Adsorbed I* on the (0001) facet of Ru [P6_3/mmc, no. 194] (one I atom for each 8.1 Å of step, attached to 2 Ru on the edge of the square-microfaceted close-packed A step, on a non-reconstructed (01-19) vicinal face whose terraces average 10.5 Å across and are bounded alternately by A and B steps) was studied in PBEsol, where its height h above the ideal (unrelaxed) step edge equals 1.86 Å, its lateral distance from the unrelaxed step edge (positive towards the lower terrace) equals 1.06 Å and its nearest I–Ru separation equals 2.63 Å.